Simulation summary

Calculations on ScNb2Os4Al (P4/mmm, no. 123) with r²SCAN yield an average formation energy E_f for a vacancy set of 2.68 eV.
Calculations on MgScTi2CN3 (P4/mmm, no. 123) with r²SCAN yield a net spin moment of 0.0 Bohr magnetons per atom.
Calculations on Cu4Ga3IrTe8 (P-4, no. 81) with r²SCAN yield a net spin moment of 0.0 Bohr magnetons per atom.
Calculations on Pm30SnN30S (R-3, no. 148) with HSEsol yield a V/N of 16 Å3/atom.